Calculated properties

Calculations on the gas-phase dissociation AlMe2(NCO) → AlMe2 + NCO with PBE0-D3(BJ)//ωB97X-D3(BJ) (remark: not checked against measurements) yield a bond dissociation energy at 0 K of 5.32 eV.
With harmonic transition-state theory on r2SCAN+rVV10//rev-vdW-DF2, we obtain for the reaction Ti(CH3NCH2)(N(CH3)2)* → Ti(N(CH3)2)* + CH3NCH2* on Al-terminated γ-TiAl(110) (remark: the same calculation in rev-vdW-DF2 missed its lab check on barriers; the energy of spin polarization is rev-vdW-DF2's; the slab's lower magnetic state isn't used) a log10 of the forward rate constant in s⁻¹ (200 °C) of -7.9, a log10 of the forward rate constant in s⁻¹ (300 °C) of -4.3, a log10 of the forward rate constant in s⁻¹ (400 °C) of -1.7 and a log10 of the backward rate constant in s⁻¹ (300 °C, per site at unit coverages) of 6.6.
Calculations on an ordered monolayer of the alcohol C18H38O (R-OH → RO* + ½ H2, R = octadecyl) on adsorbate-free Ru(0001) surface with r2SCAN+rVV10 on rev-vdW-DF2 geometries (remark: this kind of calculation missed its lab check) yield a packing density with the lowest energy per molecule (out of 3.97, 4.54 and 5.29) of 4.54 molecules/nm².
With r²SCAN, we obtain for Hf<sub>0.5</sub>Zr<sub>0.5</sub>O<sub>2</sub> in the tetragonal P42/nmc structure with Pb replacing 6.25% of the cations, charge-balanced by vacancies on 3.12% of the O sites (stress-free, one quasi-random Hf15Zr15Pb2O62 cell) (remark: the same calculation in r2SCAN+rVV10 missed its lab check; the tetragonal cell is distorted, and is tetragonal only on average) an energy relative to the polar Pca21 phase of 10.6 meV per formula unit.